PtTaSe₄ in P2/m, constrained to the TaPtS₄ lattice
functional: PBE+D3(BJ)
calculated band gap E_g: 0.0 eV

BiSbSe₂Te, 2D sheet
functional: PBE0@PBE
calculated band gap E_g: 1.9 eV